Computed values

| formula | space group | system | method | result |
|---|---|---|---|---|
| graphite (C) | P6_3/mmc, no. 194 | +2.4% biaxial strain in (0001), no Poisson relaxation | r2SCAN+rVV10 | strain-induced change in total energy 37.68 meV per atom; average of the two in-plane principal stresses (tension taken as positive) 27.65 GPa |
| GaAs | - | -1.5% axial strain along [110] at fixed cross-section | Tersoff (force field) | strain-induced change in total energy 2.048 meV per atom; stress along the uniaxial loading direction (positive for tension) -1.968 GPa |
| zinc-blende SiC | - | uniaxial [111] strain of +1.5% | DFT-r2SCAN | strain-induced change in total energy 3.925 meV per atom; stress along the uniaxial loading direction (positive for tension) 8.210 GPa |
| rhombohedral GeTe | - | +1.6% biaxial strain in (0001), no Poisson relaxation | SCAN | strain-induced change in total energy 4.676 meV per atom; average of the two in-plane principal stresses (tension taken as positive) 1.829 GPa |
| YB6 | Pm-3m, no. 221 | +1.5% isotropic strain within the (001) plane | PET-MAD-S 1.6 (machine-learned potential) | strain-induced change in total energy 6.013 meV per atom; average of the two in-plane principal stresses (tension taken as positive) 6.504 GPa |
| B2PSb | R3m, no. 160 | uniaxial [0001] strain of +3% | MACE-MPA-0 (machine-learned potential) | strain-induced change in total energy 7.724 meV per atom; stress along the uniaxial loading direction (positive for tension) 5.424 GPa |
| rock-salt TaC | - | +1.6% isotropic strain within the (001) plane | PET-OMAD-S (machine-learned potential) | strain-induced change in total energy 12.15 meV per atom; average of the two in-plane principal stresses (tension taken as positive) 10.77 GPa |
| cuprite Cu2O | - | +1.5% axial strain along [001] at fixed cross-section | PBE+D3(BJ) | strain-induced change in total energy 1.105 meV per atom; stress along the uniaxial loading direction (positive for tension) 1.796 GPa |